First-principles data

MEAM (force field) run on intermetallic PdNi (P3m1, no. 156) (remark: without LO-TO splitting) finished: top optical phonon = 262 cm-1
DFT-PBEsol run on intermetallic MgScZnIn (F-43m, no. 216) (remark: without LO-TO splitting) finished: top optical phonon = 221 cm-1